DFT results

Crystal & Symmetry & Method & Result \\
\hline
rhombohedral NaAg$_2$ScCl$_6$ & R3 & HSE & theoretical E$_g$ (direct) 4.259 eV \\
monoclinic Hf$_{10}$PdPt & C2/m & HSE & formation energy from the elements -0.23 eV atom⁻¹ \\
tetragonal PtAg$_3$ & I4/mmm & HSE & theoretical energy gap 0.00 eV \\
HfNi8 & I4/mmm & HSE & theoretical energy gap 0.00 eV \\